According to ωB97M-V/SMD//B3LYP-D4, the intermediate state in In-O bond cleavage by HCl(aq) in In2O3 modeled as the cluster InCl2(H2O)-OIn(OH)2(H2O) (3 further explicit waters, etchant at 1 mol/L, its parts already together, a path on which the metal first binds the new group; at this point: with the bond whole and a new group other than water on the metal) has a WBI of the In–O bond to the leaving group of 0.34, a central In atomic charge (IAO) of 1.21 e and a leaving-oxygen IAO charge of -0.90 e. At the ωB97M-V/SMD//B3LYP-D4 level, the second intermediate in the aqueous cleavage of the In-O bond of In(OH)2(H2O)-OSi(OH)3 (a cluster model of a silicate of In) by HF with H3O⁺ (3 further explicit waters, etchant at 1 mol/L, its parts already together, a path on which the metal first binds the new group; at this point: with the bond whole and a new group other than water on the metal) shows a WBI of the In–O bond to the leaving group of 0.27, a central In atomic charge (IAO) of 1.64 e, a leaving-oxygen IAO charge of -0.88 e and an In-F Wiberg bond order (new bond) of 0.40.